First-principles data

At the r²SCAN level, C11b MoSi₂(103) shows an E_vac − E_F of 4.59 eV. Measurements on MoSi2 (I4/mmm) find a work function of 4.73 eV.
According to r²SCAN, the (110) surface of B2 PdCu [Pm-3m] has an E_vac − E_F of 5.03 eV.
According to r²SCAN, Sc1 Tc4 Ti2(10-10) [R-3m] has an E_vac − E_F of 3.82 eV.
At the r²SCAN level, B8 I1 Ir6 Pt2(001) [C2/m] shows an E_vac − E_F of 4.96 eV.
According to r²SCAN, the (041) surface of Pr2NiSn6 [Cmmm] (no spin) has an E_vac − E_F of 3.81 eV.
According to r²SCAN, the (011) surface of ScNiCu2 [Pmmn] (no spin) has an E_vac − E_F of 4.22 eV.
According to r²SCAN, C3 Mo2 W2(10-10) [P6₃/mmc] has an E_vac − E_F of 4.93 eV.
At the r²SCAN level, Co7 Ge2(001) [Cmcm] shows an E_vac − E_F of 4.66 eV.
According to r²SCAN+rVV10, Ge4 Sn1(321) [I4₁/a] has an E_vac − E_F of 4.49 eV.
At the r²SCAN+rVV10 level, the (100) surface of LuScSb2 [I41/amd] shows an E_vac − E_F of 4.26 eV.
According to r²SCAN, O5 Rb1 W2(001) [Pnma] has an E_vac − E_F of 2.35 eV.
According to r²SCAN, Co6 Ge1 Si1(011) [Pmmn] has an E_vac − E_F of 4.50 eV.
According to r²SCAN, Hf5 P10 Pa2 U2(010) [P-1] has an E_vac − E_F of 4.09 eV.
According to r²SCAN, Ca1 Pd5(30-31) [P6/mmm] has an E_vac − E_F of 4.29 eV.
At the PBEsol level, A15 V₃Sb(111) shows an E_vac − E_F of 4.06 eV.
According to r²SCAN, the (100) surface of FeSb2 [I4/mcm] has an E_vac − E_F of 4.48 eV.
According to r²SCAN, Al6 Ni5(001) [Immm] (spin polarization neglected) has an E_vac − E_F of 4.77 eV.
At the r²SCAN level, the (10-10) surface of Zr6CO2 [P-31m] shows an E_vac − E_F of 3.08 eV.
According to r²SCAN, Fe1 Ge2 Pr1(-111) [P-1] has an E_vac − E_F of 3.98 eV.
At the r²SCAN+rVV10 level, Al1 Os1 Sb1(201) [Cmce] shows an E_vac − E_F of 4.36 eV.
According to LDA, Au5 Bi2 Sb4(01-11) [P-3m1] has an E_vac − E_F of 4.68 eV.
At the r²SCAN level, the (100) surface of ThPtGe [F-43m] shows an E_vac − E_F of 3.54 eV.
According to r²SCAN, Al2 Ba1 Hf1 Os3 Pt1 Zr1(001) [Pmmn] has an E_vac − E_F of 2.24 eV.
According to r²SCAN, Ba1 O3 Ta1(100) [Pm-3m] has an E_vac − E_F of 1.91 eV.